{"compound": "Sr2CuO2I", "space_group": "R-3m", "system": "-0.8% biaxial strain in the (0001) plane", "method": "evGW0@r²SCAN", "computed band gap [eV]": 4.1}
{"compound": "InMg5Ni", "space_group": "P4/mmm", "system": "-1.5% biaxial strain in the (001) plane", "method": "DFT-PBEsol", "computed band gap [eV]": 0.0}
{"compound": "AsTaTe", "space_group": "P4/nmm", "method": "SCAN", "computed band gap [eV]": 0.0}
{"compound": "HfNbSn2TaZr", "space_group": "C2", "method": "DFT-HSE06", "computed band gap [eV]": 0.0}
{"compound": "HI2La", "space_group": "P63/mmc", "method": "HSE06+D3(BJ)", "computed band gap [eV]": 4.0}
{"compound": "BeCd3Te4", "space_group": "R3m", "method": "DFT-HSE06", "computed band gap [eV]": 1.8}
{"compound": "CsHgAlCl6", "space_group": "P312", "method": "evGW@r²SCAN", "computed band gap [eV]": 6.2}
{"compound": "C2H6Mg", "space_group": "P21/c", "method": "DFT (LDA)", "computed band gap [eV]": 3.3}